* GdAg2Si2 (I4/mmm), (101) surface, ending in half a plane of Gd over Ag: DFT-r2SCAN tensile surface stress averaged over directions 0.3 N/m
* FeNi (C2/m), (001) surface, ending in Fe over Ni: DFT-r2SCAN tensile surface stress averaged over directions 1.2 N/m
* (101) RhAu₂Zn₃ surface (P4/mmm, #123), Zn-terminated, with Au beneath: DFT-r2SCAN tensile surface stress averaged over directions 2.2 N/m
* (103̄) K₂NdP₂S₇ surface (P2₁/c, #14), terminated by KS (out of K₄S₈), with a half-occupied layer of S, PS, Nd, P, a half-occupied layer of S, K₃S₇ (out of K₄S₈) and 2 S beneath: r²SCAN+rVV10 (remark: 4f levels left out) tensile surface stress averaged over directions 0.3 N/m